Simulation summary

## interstitial O near the interface of SiO2 with the polar 4H-SiC faces, (0001) and (000-1), interface 1 of SiO2 on Si-face 4H-SiC (0001), 7.2 Å into the 4H-SiC, coordinated by 1 C and 2 Si in charge state +2 and by 4 Si in charge state -2
DFT-r2SCAN results
remark: one site in one model; shallow levels aren't counted
stable charge state at the VBM of 4H-SiC: 0.00 e
q(EF = EC), 4H-SiC: -2 e